CuLa2Ni2 [Cmcm] by r2SCAN -> energy of formation -0.24 eV per atom
Li8Ag32AuF39 [P1], no spin by r2SCAN -> volume 12.9 Å³ per atom
AlGaMgO4 (001) [Imma] by r2SCAN -> ionization potential 8.38 eV
KO3W [Pm-3m] by r2SCAN -> energy of formation -2.33 eV per atom
Al4Ca3O9 [Cmm2] by a calculation of effective masses (r²SCAN on HSE06's structure, without spin-orbit coupling) (remark: or more) -> hole mass in the heaviest direction 50 mₑ
Cd3SnTe5 (100) [P1] by r²SCAN+rVV10 (remark: may be polar) -> surface energy 0.42 J/m²
Fe14Ru4IrGa4Te4 [P4/mmm] by r2SCAN -> mean surface energy of the equilibrium shape 0.98 J/m², share of the equilibrium shape on its main form of face 61 %, flatness of the equilibrium shape 1, elongation of the equilibrium shape 1.53, sphericity of the equilibrium shape 0.88, formation energy of a 5 nm particle 0.132 eV per atom
Ba2GePd [P21/m] by PBEsol -> net moment 0.00 μB per atom
tin(II) iodide (SnI2) [P-3m1] by r2SCAN -> electronic permittivity by r2SCAN 6.45
AlBaBi2Ca5O6Y [Cmcm] by HSE06 -> computed least direct gap 1.74 eV
D022 Ni3V by r2SCAN -> density 8.68 g/cm³, energy above competing phases -47 meV/atom, cohesive energy 4.88 eV/atom, states at Fermi level 0.55 per eV per atom
SSeTa [C2] by r²SCAN+rVV10 -> net moment 0.00 μB per atom
Al3Mn4Ni5 [P3m1] by r2SCAN -> energy of formation -0.43 eV per atom
HfSbSc [I4/mmm] by r2SCAN -> net moment 0.00 μB per atom
OsPRu [Pnma] by r2SCAN -> volume 13.3 Å³ per atom
Mg11Se16VZn4 [I4/mmm] by r2SCAN -> volume 20.0 Å³ per atom